crystal & symmetry & method & mean distance from Rh to its 6 nearest neighbours [Å] & mean distance from In to its 6 nearest neighbours [Å] \\
\hline
RhIn2Cu3O6 & C2/m, No. 12 & DFT-PBEsol & 2.037 & 2.187 \\